DFT results

When Rb2MnCl5 (space group P4/mmm, no. 123) is calculated with r2SCAN linear response, the spin-wave bandwidth (linear response) is 31 meV, the θCW (linear response) is -216 K and the spin-wave velocity vsw from linear-response theory is 23.2 km s⁻¹.